Crystal	Case	Functional	Remark	Si 2p3/2 core-level binding energy relative to EF (calibrated against one experimental peak) [eV]	Silicon 2p3/2 core-electron binding energy shift (ΔCEBE) from the same level in the substrate [eV]	Initial-state term of ΔEB(Si 2p3/2) relative to the substrate line [eV]	Final-state relaxation term in BE(Si 2p3/2) − BE(substrate Si 2p3/2) [eV]
bare (001) surface of C54-TiSi2	surface Si atom (bonded to 2 Si and 3 Ti, and to 2 C of the adsorbate; 0.1 Å below the adsorbate-free surface's top heavy atom) beside intact adsorbed CoCp(CO)2, coverage = 0.64/nm2	r2SCAN ΔSCF on r2SCAN+rVV10 geometries	its lab check passed, but had no case like this; the thin slab distorts; the surface is metastable, as it has a lower form; at best metastable, as a reacted form is lower; a bond of the surface opens	99.51	0.53	0.38	0.15